Ti2Ta2Ru5Al (No. 38), ε_[001] = +2%, uniaxial
functional: PBEsol
volume: 14.6 Å³/atom

Nb2CSi (No. 166)
functional: PET-MAD-S 1.6 (machine-learned potential)
volume: 14.1 Å³/atom

CoPtNi2Al4 (No. 139), -1% isotropic strain within the (001) plane
functional: SevenNet-l3i5 (machine-learned potential)
volume: 12.7 Å³/atom

RePt9 (No. 187), at 12 GPa
functional: PET-OMAD-S (machine-learned potential)
volume: 14.4 Å³/atom

CuSnO2 (No. 129)
functional: MACE-MPA-0 (machine-learned potential)
volume: 16.5 Å³/atom

Ca2MgPbGe2 (No. 115), -1.2% isotropic strain within the (110) plane
functional: PBE
volume: 28.4 Å³/atom

Ga2AlN2P (P3m1)
functional: PET-MAD-S 1.6 (machine-learned potential)
volume: 13.6 Å³/atom

TaRhCo2 (No. 123)
functional: PBEsol
volume: 12.5 Å³/atom